Simulation summary

At the DFT-r2SCAN level, Ba₂Al [#139] shows a density of states within about 0.4 eV of the Fermi level of 0.840 states/eV per atom. At the DFT-HSE06 level, a neutral vacancy on the S sublattice (V_{S}) (site 3 of 3) in La₃CdAlS₇ [#173] (24-atom supercell) shows a calculated widest gap near the Fermi level of 1.842 eV and a calculated gap between filled and empty levels of 1.842 eV. According to MS-B86bl, Cl substituting for Se in Ba2SeTe [Pmmn] (1 in 8) has a calculated widest gap near the Fermi level of 2.044 eV and a calculated gap between filled and empty levels of 0.000 eV. According to SevenNet-l3i5 (machine-learned potential), NaRhF₆ [#225] has a shear modulus (Hill average) of 6.84 GPa, a Young's modulus (Hill average) of 18.59 GPa, an elastic constant C11 of 48.22 GPa, an elastic constant C12 of 8.81 GPa, an elastic constant C44 of 2.73 GPa and a Poisson's ratio (Hill average) of 0.359. At the vdW-DF3-opt2 level, neutral interstitial N (Nᵢ) in Sc₂TiZnN [#123] (30-atom supercell) shows a density of states within about 0.4 eV of the Fermi level of 0.552 states/eV per atom. According to DFT-PBEsol, Ge substituting for Si (site 1 of 4) in TiNi3Si8 [R-3m] (12.5% Ge) has a density of states within about 0.4 eV of the Fermi level of 0.407 states/eV per atom. At the DFT-PBEsol level, the CoPt₄Ni (110) surface [#123] (t_film = 7.7 Å) shows a mean distance to the nearest neighbour of 2.534 Å, a distance between the film's outermost nuclei of 5.669 Å and a shortest distance between two atoms of 2.501 Å. At the HISS level, the Pt₂Ni₂Cu₅Al (100) surface [#5] (t_film = 8.4 Å) shows a work function of 4.90 eV. At the DFT-PBEsol level, the CaScSe₂ (112̄0) surface [#166] (t_film = 7.9 Å) shows a density of states within about 0.2 eV of the Fermi level of 0.562 states/eV per atom. According to DFT-PBEsol, the Co₈Au (001) surface [#139] (t_film = 3.5 Å) has a density of states within about 0.2 eV of the Fermi level of 1.156 states/eV per atom, a spin polarisation near the Fermi level of -70.55 % and a largest spin moment on one atom of 1.819 μB. At the vdW-DF-cx level, the MgCd₄Se₅ (010) surface [#8] (t_film = 8.6 Å) shows a calculated smallest direct gap of 1.776 eV. At the DFT-r2SCAN level, a Cd-for-Cu substitution (Cd_{Cu}) in Fe₃Rh₄Cu [#123] (substituted fraction x = 1/4) shows a density of states within about 0.4 eV of the Fermi level of 0.469 states/eV per atom, a spin polarisation near the Fermi level of -27.60 %, a net spin moment of the cell of 54.16 μB and a largest spin moment on one atom of 3.471 μB. At the DFT-HSE06 level, LaGaSe₂ [#6] shows a lattice constant a of 4.212 Å, a lattice constant b of 4.261 Å, a lattice constant c of 5.869 Å and a β of the conventional cell of 109.9 °. According to r2SCAN+SOC, the LaYRuCu (110) surface [#216] (t_film = 12.2 Å) has a calculated band gap of 0.00 eV. According to PET-MAD-S 1.6 (machine-learned potential), the CuI₂Br (001) surface [#11] (t_film = 10.3 Å) has a surface energy of 0.17 J/m2. At the PBEsol+DMFT level, Mn₃WO₆ [#148] (remark: not the ground state) shows a largest lasting moment of a d shell in the paramagnet of 4.825 μB and a largest instantaneous moment of a d shell of 4.843 μB. According to DFT-HSE06, MnFe₃PtNi₃ [#99] has a density of states within about 0.2 eV of the Fermi level of 0.361 states/eV per atom, a spin polarisation near the Fermi level of -39.32 % and a largest spin moment on one atom of 3.998 μB. According to DFT-HSE06, an As-for-Sb substitution (As_{Sb}) in Ti₆CSb [#148] (substituted fraction x = 1/4) has a density of states within about 0.4 eV of the Fermi level of 0.425 states/eV per atom. At the HSE06+D3(BJ) level, a Ti-for-Hf substitution (Ti_{Hf}) (site 2 of 2) in Hf₂TaSnS₈ [#156] (substituted fraction x = 1/8) shows a substitution energy of 0.95 eV. At the DFT-r2SCAN level, SrPbSi [#62] shows a formation energy of -0.26 eV/atom. At the DFT-PBEsol level, an Al-for-Ga substitution (Al_{Ga}) (site 6 of 6) in Ga₆NP₂As₃ [#6] (substituted fraction x = 1/12) shows a substitution energy of -0.25 eV. At the PET-OMAD-S (machine-learned potential) level, Si substituting for Al (next to 8 Al, 2 Sc and 2 Ti) in ScTiAl6 [P4/mmm] (1 in 24) shows a substitution energy of 0.06 eV. At the DFT-r2SCAN level, the (10-10) surface of Zr6CuAs2 [P-62m] (6.4 Å film) shows a density of states within about 0.2 eV of the Fermi level of 1.385 states/eV per atom. At the MEAM (force field) level, the Mn₂FeCo (112̄0) surface [#160] (t_film = 6.1 Å) shows a surface energy of 1.86 J/m2.